| Formula | Case | Method | Remark | ¹⁷O C_Q [MHz] | η (EFG) |
|---|---|---|---|---|---|
| amorphous InGaZnO4 of low density (5.24 g/cm³) | O atom (bonded to 1 In and 3 Zn; 2.96 Å from the defect) at interstitial H (charge +1; as a hydroxyl; nearest metals Ga at 2.4 Å, Zn at 2.7 Å, Zn at 2.9 Å, Zn at 2.9 Å and Ga at 3.1 Å) | r2SCAN | such values missed their lab check; a learned potential made the glass | 3.37 | 0.47 |